DFT results

the reaction Ru(cyclo[C(C(CH3)2)CHCHC(CH3)CHCH])(chd)* → Ru(chd)* + cyclo[C(C(CH3)2)CHCHC(CH3)CHCH]* on Ru(10-11) (chd: 1,3-cyclohexadiene) was studied in harmonic transition-state theory on rev-vdW-DF2 (remark: this method missed its lab check on barriers; close to its periodic image, so may depend on the cell's size), where its log10 of the forward rate constant in s⁻¹ at 200 °C equals 5.3, its log10 of the forward rate constant in s⁻¹ at 300 °C equals 6.8, its log10 of the forward rate constant in s⁻¹ at 400 °C equals 7.8 and its log10(k_rev/s⁻¹) at 300 °C, per site at unit coverages equals -1.2. splitting of Al(CH3)F2* into co-products AlF2* and CH3* on the (110) face of molybdenum was studied in harmonic transition-state theory on rev-vdW-DF2 (remark: this method missed its lab check on barriers; no saddle, as the path falls straight to the products), where its log10 of the forward rate constant in s⁻¹ at 200 °C equals 11.8, its log10 of the forward rate constant in s⁻¹ at 300 °C equals 11.8, its log10 of the forward rate constant in s⁻¹ at 400 °C equals 11.7, its log10(k_rev/s⁻¹) at 300 °C, per site at unit coverages equals 9.1 and its log10 of the reactive sticking coefficient at 300 °C equals 0.0.